At the DFT-PBE level, the point defect V(Zn)[0] in Ni2Zn3Si (space group Fd-3m) (supercell size: 24 atoms) (remark: doubtful) shows a DOS near EF (about ±0.4 eV) of 0.393 states/eV per atom.